{"formula": "InTlF6", "sg": "R-3", "xc": "mBEEF", "enthalpy of formation [eV atom⁻¹]": -2.32}